{"formula": "La2WN4", "sg": "Fddd", "xc": "r²SCAN", "ion-clamped dielectric constant": 6.48, "ionic part of the relative permittivity": 14.4, "refr. index": 2.54, "linear birefringence": 0.077, "sub-gap reflectivity R": 0.190, "electronic polarisability [Å³ per formula unit]": 18.4}